Calculated properties

monoclinic NbWGeSi$_{3}$ (space group No. 8) (under 4 GPa) was studied in r²SCAN, where its longest Nb–neighbour distance in the first coordination sphere equals 2.703 Å and its volume strain ε$_{V}$ equals -1.950 %.

rock-salt ScN (space group Fm-3m) (on the lattice of HfN) was studied in WC, where its calculated energy gap equals 0.0 eV. When unstrained ScN (Fm-3m) is measured, the band gap is 0.9 eV.

ScGaO3 (space group Pm-3m) was studied in GGA-PBE, where its formation energy from the elements equals -1.5 eV/atom.

orthorhombic Sn$_{2}$GeSiO$_{8}$ (space group No. 65) was studied in rigid-ion Morse (force field), where its G$_{VRH}$ equals 130.4 GPa, its Hill-averaged Young's modulus equals 333.9 GPa, its Poisson's ratio (Hill) equals 0.281, its polycrystalline P-wave velocity equals 8.284 km/s, its polycrystalline shear wave velocity equals 4.576 km/s and its elastic-constant Debye temperature T$_{D}$ equals 696.4 K.

Within SevenNet-l3i5 (machine-learned potential), rhombohedral ScGaAl$_{2}$O$_{6}$ (space group No. 146) (R3-ordered, unlike-pair fraction 75%) is found to have an E − E(R3 order, 100% unlike pairs) of 11.44 meV atom⁻¹.

Within HSE, CrSe (space group P63mc) is found to have a calculated energy gap of 0.0 eV.

Within optB88-vdW, trigonal SnSSe (space group No. 156) (cell parameters taken from GeSSe) is found to have a G$_{VRH}$ of 29.40 GPa, a Hill-averaged Young's modulus of 77.25 GPa, a stiffness matrix element C11 of 173.2 GPa, a stiffness matrix element C12 of 60.33 GPa and a stiffness matrix element C13 of 35.61 GPa.

Within PBE+D3(BJ), VInP2Br2 (space group P-6m2) (-2% uniaxial deformation along [1-100]) is found to have a volume per atom of 23 Å³ per atom.

Ta2NbVO10 (space group Pm) was studied in GGA-PBE, where its directional harmonic mean hole mass ⟨1/m$_{h}$*⟩⁻¹ equals 3.126 m₀.

Within GGA-PBEsol, an ultrathin sheet of VFeCl$_{6}$ (cell parameters taken from VFeBr$_{6}$) is found to have a work function φ of 6.2 eV.

trigonal Ga$_{3}$P$_{2}$Sb (space group No. 156) was studied in GGA-PBEsol, where its G$_{VRH}$ equals 38.84 GPa, its Hill-averaged Young's modulus equals 98.03 GPa, its stiffness matrix element C11 equals 123.2 GPa, its stiffness matrix element C12 equals 46.41 GPa, its stiffness matrix element C13 equals 33.61 GPa and its stiffness matrix element C33 equals 144.6 GPa.

Within revPBE, rhombohedral CdMnO$_{2}$ (space group No. 166) (ε$_{biax}$ = +2.25% in the (0001) plane) (remark: not the ground state) is found to have a maximum atom-resolved spin moment of 4.388 μB.

Within r²SCAN, trigonal CdZnTe$_{2}$ (space group No. 156) is found to have a directional harmonic mean hole mass ⟨1/m$_{h}$*⟩⁻¹ of 0.261 m₀.

alpha-Ga$_{2}$O$_{3}$ (space group No. 167) (ε$_{biax}$ = -1% in the (0001) plane) was studied in PET-OMat-S (machine-learned potential), where its total energy per atom referenced to zero strain equals 2.690 meV atom⁻¹ and its avg. in-plane stress (+ = tension) equals -4.310 GPa.

A sheet of BiInSe2Te was studied in HSE06@PBE (remark: doubtful), where its electron affinity equals 4.9 eV.

trigonal MnFePd (space group No. 156) was studied in GGA-PBE (remark: not the ground state), where its formation energy from the elements equals 0.0 eV/atom.

SnSi7C8 (space group P3m1) was studied in GFN1-xTB (tight binding), where its CBM effective mass equals 0.74 m₀.

orthorhombic Na$_{2}$NiO$_{2}$ (space group No. 71) was studied in GGA-PBEsol, where its formation energy from the elements equals -1.2 eV/atom.

Within r²SCAN, triclinic KHg (space group No. 2) is found to have a density of states N(E) averaged over approximately E$_{F}$ ± 0.2 eV of 0.454 states/eV per atom.

Within GGA-PBE, tetragonal SiGe (space group No. 119) is found to have a density of states N(E) averaged over approximately E$_{F}$ ± 0.2 eV of 0.376 states/eV per atom and a ⟨v$_{F}$⟩ of 13.03 10⁵ m/s.

W5S6Se4 (space group Cm) (-2.4% biaxial strain in the (001) plane) was studied in GFN1-xTB (tight binding), where its calculated minimum direct energy gap equals 1.765 eV.

Within PET-OMat-S (machine-learned potential), cubic Laves phase SrIr$_{2}$ is found to have a formation energy from the elements of -0.3 eV/atom.

CoAg3 (space group Pmm2) (+3% uniaxial strain along [100]) was studied in WC, where its net spin moment equals 0.4 Bohr magnetons per atom.

Within GGA-PBEsol, a two-dimensional structure of zirconium vanadium tungsten selenide (Zr2VWSe8) (with the lattice vectors of Zr2VWS8) is found to have a work function φ of 5.0 eV.

Ruddlesden-Popper Sr$_{3}$Mo$_{2}$O$_{7}$ (ε$_{biax}$ = +1% in the (001) plane) was studied in PET-OMAD-S (machine-learned potential), where its total energy per atom referenced to zero strain equals 2.313 meV atom⁻¹ and its avg. in-plane stress (+ = tension) equals 2.798 GPa.

Within vdW-DF-C09, monoclinic Mg$_{3}$ZnO$_{4}$ (space group No. 12) is found to have a CBM effective mass of 0.30 m₀.

Within GGA-PBE, Y2AlSi2 (space group Immm) (+1.5% biaxial strain in the (001) plane) is found to have a density of states N(E) averaged over approximately E$_{F}$ ± 0.2 eV of 0.482 states/eV per atom.

monoclinic InB$_{7}$N$_{6}$P$_{2}$ (space group No. 8) (under 1.5 GPa) was studied in PBE+D4, where its density of states N(E) averaged over approximately E$_{F}$ ± 0.4 eV equals 0.099 states/eV per atom.

MgSnGe2Sb4 (space group Cm) (-3% uniaxial strain along [010]) was studied in r²SCAN, where its volume per atom equals 26 Å³ per atom.

Within r²SCAN, tetragonal HfZrO$_{4}$ (space group No. 115) (ε$_{biax}$ = +0.8% in the (001) plane) is found to have a calculated energy gap of 4.7 eV.

orthorhombic InBN$_{2}$ (space group No. 25) was studied in rev-vdW-DF2, where its volume per atom equals 13 Å³ per atom.

tetragonal RbNaH$_{2}$ (space group No. 123) was studied in PBE+SOC, where its volume per atom equals 22 Å³ per atom.